Simulation summary

| Formula | Symmetry | Case | Functional | Remark | Result |
|---|---|---|---|---|---|
| PtTe2 | - | 2D slab, two layers, parallel, Te over Te | PBE+D3(BJ) | - | electron affinity 4.17 eV |
| S2W | - | 2D slab | r2SCAN | - | ionisation energy 5.94 eV |
| ordered Cd0.25Mg0.25Zn0.5Se | P-42m | - | PBE | - | conduction-band effective mass 0.11 m0 |
| Al2As4GaTi | P-4m2 | - | r2SCAN | doubtful: it includes the strain energy of another functional's geometry | E_form -0.50 eV atom⁻¹ |
| S3SnTeZr | P21 | 4 + 4 superlattice | PBE | - | conduction-band effective mass 1.02 m0 |
| IPPbSr | - | 2D slab | HSE06 | - | theoretical minimum vertical band gap 1.731 eV |
| HfSi2C3 | P63mc | - | PBE | - | mean atomic volume 12.4 Å³ per atom |
| GeSb2S4 | - | sheet | rev-vdW-DF2 | doubtful | ionisation energy 5.26 eV |
| Nb2PdSi3Ti2 | Pmmm | - | optB86b-vdW | doubtful: it includes the strain energy of another functional's geometry | E_form -0.48 eV atom⁻¹ |
| CMoNTa2W | Pm | 1 + 1 superlattice | PET-MAD-S 1.6 (machine-learned potential) | - | mean atomic volume 12.9 Å³ per atom |
| CoGeNiSi | Pmm2 | - | SCAN | - | theoretical VBM–CBM gap 0.00 eV |
| SnS2 | - | sheet, two layers, turned 180°, S over Sn | LDA | - | theoretical minimum vertical band gap 1.494 eV |